Calculated properties

crystal & system & method & result \\
\hline
indium monophosphide & P$_{In}$–Cd$_{In}$, q = +1 & r²SCAN & net Bader charge of one phosphorus atom located 4.1 Å from the centre of the defect -0.56 e; net Bader charge of one phosphorus atom located 4.4 Å from the centre of the defect -0.81 e; net Bader charge of one indium atom located 4.6 Å from the centre of the defect 0.82 e; ⟨q$_{Bader}$⟩ over 4 In atoms at 5.5 Å from the defect centre 0.82 e \\
gallium monophosphide & H$_{i}$–Si$_{Ga}$, charge 0, atom: P with 1 Si at 2.28 Å and 3 Ga at 2.37 to 2.38 Å, 2.3 Å from the defect & r²SCAN & ground-state Bader charge of P -1.00 e; shift in the QTAIM atomic charge of P from its value in the defect-free crystal -0.20 e \\